Computed values

compound; theory; distance to the nearest Ru atom (at the easiest hop's saddle) [Å]; height above the clean surface's outermost atom (at the easiest hop's saddle) [Å]; Bader charge (at the easiest hop's saddle) [e]; magnitude of its Hirshfeld spin moment (at the easiest hop's saddle) [μB]
a single Si adatom on Ru(10-10); PBEsol; 2.29; 1.43; 0.41; 0.00